DFT results

hafnium titanium nitride (Hf₃TiN₄) (space group Pmm2), -2.25% strain applied along the [001] axis
functional: DFT (r2SCAN)
longest Ti–neighbour distance in the first coordination sphere: 2.215 Å
mean ε_trans: 0.494 %

intermetallic IrCuAl₆ (space group P-6m2), pressure: 2.5 GPa
functional: PET-MAD-S 1.6 (machine-learned potential)
volume: 15.0 Å³ per atom

intermetallic WNi₂Al (space group Fm-3m), pressure: 4 GPa
functional: EAM (force field)
remark: without LO-TO splitting
highest Γ-point phonon frequency: 297 cm^-1

Ba2 F1 Sb1 (space group P4/mmm)
functional: RPBE
direction-averaged hole mass m_h (harmonic mean): 0.095 mₑ
modulus of rigidity (Hill average): 20.84 GPa
E_VRH: 51.79 GPa
single-crystal elastic constant C11: 63.86 GPa
single-crystal elastic constant C12: 32.34 GPa

scandium aluminum indium oxide (ScAlIn₂O₆) (space group R3), -4.5% strain applied along the [0001] axis
functional: DFT-PBE
electron effective mass m*: 0.32 mₑ

titanium molybdenum nitride (TiMoN₂) (space group P-3m1), +2% strain applied along the [1-100] axis
functional: DFT-PBE
mean ε_trans: -0.436 %

intermetallic CoNi₃Al₄ (space group Im-3m)
functional: AM05
density of electronic states g(E) within roughly 0.2 eV on either side of the Fermi level: 0.603 states/eV per atom
spin polarisation in the vicinity of the Fermi level: -15.71 %
maximum local spin moment: 0.423 μ_B

W7Mo (space group P-4m2), +0.8% uniaxial strain along [001]
functional: DFT-PBEsol
density of electronic states g(E) within roughly 0.2 eV on either side of the Fermi level: 0.330 states/eV per atom

10H-ZnS
functional: DFT (r2SCAN)
direction-averaged hole mass m_h (harmonic mean): 0.441 mₑ
experimental value: ZnS (phase not stated): hole mass = 0.59 m_e

ruthenium cobalt silicide (RuCoSi₂) (space group P2₁), under biaxial strain of -3% in the (001) plane, other dimensions fixed
functional: DFT-PBEsol
maximum local spin moment: 0.000 μ_B
E(ε) − E(0): 36.73 meV/atom
avg. in-plane stress (+ = tension): -18.42 GPa

Cl2 Li5 N1 (space group R-3m)
functional: DFT-PBEsol
static dielectric constant: 10.1

Cd3S2Se (space group P3m1), +2% uniaxial strain along [0001]
functional: HSE06@PBE
theoretical minimum direct band gap: 1.385 eV